Calculated properties

wurtzite gallium mononitride, (P_{N}–N_{i}) defect complex, charge 0, Cs symmetry, atom: the defect's P, with 1 N and 4 Ga as neighbours by r2SCAN => Einstein wavenumber ν̃_E in the stiffest direction with the remaining atoms held fixed 627 cm⁻¹, second-highest vibrational wavenumber from the single-atom partial Hessian (all other atoms frozen) 513 cm⁻¹, lowest vibrational wavenumber from the single-atom partial Hessian (all other atoms frozen) 178 cm⁻¹
cubic boron monoarsenide (space group F-43m, No. 216), (C_{As}–V_{B}) defect complex, charge 0, C3v symmetry, atom: the defect's C, with 3 B as neighbours by r2SCAN (remark: a nearby empty level may soften the modes too much; another spin is lower in r2SCAN) => Einstein wavenumber ν̃_E in the stiffest direction with the remaining atoms held fixed 730 cm⁻¹, second-highest vibrational wavenumber from the single-atom partial Hessian (all other atoms frozen) 727 cm⁻¹, lowest vibrational wavenumber from the single-atom partial Hessian (all other atoms frozen) 535 cm⁻¹